Calculated properties

Co6Ir (space group R-3m, No. 166) by DFT (r2SCAN) -> maximum local magnetic moment 2.07 Bohr magnetons, μ_0M_s 1.79 T, magnitude of the spin polarization at the Fermi level 55 %, energy of the lowest non-ferromagnetic order relative to the ferromagnetic state 44 meV per magnetic atom